Simulation summary

Within r2SCAN+U, HgNiGe2O6 (C2/c) is found to have an energy separation to the next valence band of the same spin of 0.09 eV.